{"formula": "Si(001)-(2×1):Br", "case": "neutral P atom on Si's site, periodic surface cell, 2.36 nm²", "xc": "rev-vdW-DF2//r2SCAN+rVV10", "remark": "r2SCAN+rVV10 missed its lab check", "segregation energy from the ninth to the sixth atomic layer, negative if favourable [eV]": 0.00, "segregation energy from the ninth atomic layer to the top atomic layer, with that site's Br gone to the gas as ½ Br2 (negative if favourable) [eV]": 0.57}
{"formula": "strained Si(001)-2x1:H (−3.0% in-plane, negative for compression)", "case": "neutral Ge atom on Si's site, periodic surface cell, 2.22 nm²", "xc": "HSE06-D3(BJ)//r2SCAN+rVV10", "remark": "r2SCAN+rVV10 missed its lab check", "segregation energy from the ninth to the sixth atomic layer, negative if favourable [eV]": 0.00}
{"formula": "clean Ge(001)-2×1 at an in-plane strain of −3.0%", "case": "neutral B atom on Ge's site, periodic surface cell, 1.20 nm²", "xc": "r2SCAN+rVV10", "remark": "this method missed its lab check", "segregation energy from the ninth to the sixth atomic layer, negative if favourable [eV]": -0.02}
{"formula": "clean Si(001)-2×1", "case": "neutral Bi atom on Si's site, 2.36 nm² cell", "xc": "rev-vdW-DF2//r2SCAN+rVV10", "remark": "r2SCAN+rVV10 missed its lab check", "segregation energy from the ninth to the sixth atomic layer, negative if favourable [eV]": -0.13}
{"formula": "H-terminated Si(001)-(2×1) slab with both in-plane lattice constants changed by −3.0%", "case": "neutral Sn atom on Si's site, slab area 2.22 nm² per cell", "xc": "RPBE//r2SCAN+rVV10", "remark": "r2SCAN+rVV10 missed its lab check", "segregation energy from the ninth atomic layer to the sixth atomic layer (negative if favourable) [eV]": -0.03}
{"formula": "clean Ge(001)-2×1 at an in-plane strain of −3.0%", "case": "neutral P atom on Ge's site, periodic surface cell, 1.20 nm²", "xc": "rev-vdW-DF2//r2SCAN+rVV10", "remark": "r2SCAN+rVV10 missed its lab check", "segregation energy from the ninth to the sixth atomic layer, negative if favourable [eV]": -0.13}
{"formula": "clean Si(001) 2×1 surface, four-dimer cell", "case": "neutral Ga atom on Si's site, periodic surface cell, 1.18 nm²", "xc": "HSE06-D3(BJ)//r2SCAN+rVV10", "remark": "r2SCAN+rVV10 missed its lab check; may include the trapping of the dopant's carrier", "segregation energy from the ninth to the sixth atomic layer, negative if favourable [eV]": -0.03}
{"formula": "clean Si(001)-2×1, calculated in a cell of four dimers", "case": "neutral C atom on Si's site, slab area 1.18 nm² per cell", "xc": "r2SCAN+rVV10", "remark": "this method missed its lab check", "segregation energy from the ninth atomic layer to the sixth atomic layer (negative if favourable) [eV]": -0.05}
{"formula": "clean (001) surface of silicon with 2×1 periodicity", "case": "neutral Pb atom on Si's site, periodic surface cell, 2.36 nm²", "xc": "rev-vdW-DF2//r2SCAN+rVV10", "remark": "r2SCAN+rVV10 missed its lab check", "segregation energy from the ninth to the sixth atomic layer, negative if favourable [eV]": -0.03}
{"formula": "H-covered Si(001)-2×1, strained by −1.5% in its plane", "case": "neutral As atom on Si's site, 2.29 nm² cell", "xc": "r2SCAN+rVV10", "remark": "this method missed its lab check", "segregation energy from the ninth to the sixth atomic layer, negative if favourable [eV]": 0.02, "segregation energy from the ninth atomic layer to the top atomic layer, with that site's H gone to the gas as ½ H2 (negative if favourable) [eV]": -0.87}
{"formula": "H-terminated Si(001)-(2×1) slab with both in-plane lattice constants changed by −1.5%", "case": "neutral Sb atom on Si's site, slab area 2.29 nm² per cell", "xc": "RPBE//r2SCAN+rVV10", "remark": "r2SCAN+rVV10 missed its lab check; a state is metallic, and so sensitive to the k-mesh", "segregation energy from the ninth atomic layer to the sixth atomic layer (negative if favourable) [eV]": -0.02, "segregation energy from the ninth atomic layer to the top atomic layer, with that site's H gone to the gas as ½ H2 (negative if favourable) [eV]": -1.37}
{"formula": "Ge(001)-(2×1):H", "case": "neutral Ga atom on Ge's site, periodic surface cell, 1.28 nm²", "xc": "rev-vdW-DF2//r2SCAN+rVV10", "remark": "r2SCAN+rVV10 missed its lab check", "segregation energy from the ninth to the sixth atomic layer, negative if favourable [eV]": 0.01, "segregation energy from the ninth atomic layer to the top atomic layer, with that site's H gone to the gas as ½ H2 (negative if favourable) [eV]": 0.34}
{"formula": "H-covered diamond(001)-2×1", "case": "neutral N atom on C's site, periodic surface cell, 1.01 nm²", "xc": "r2SCAN+rVV10", "remark": "this method missed its lab check; a carrier lies partly on the slab's underside", "segregation energy from the ninth to the sixth atomic layer, negative if favourable [eV]": 0.15, "segregation energy from the ninth atomic layer to the top atomic layer, with that site's H gone to the gas as ½ H2 (negative if favourable) [eV]": -2.58}
{"formula": "Ge(001)-(2×1):Cl", "case": "neutral C atom on Ge's site, periodic surface cell, 1.28 nm²", "xc": "HSE06-D3(BJ)//r2SCAN+rVV10", "remark": "r2SCAN+rVV10 missed its lab check", "segregation energy from the ninth to the sixth atomic layer, negative if favourable [eV]": -0.03}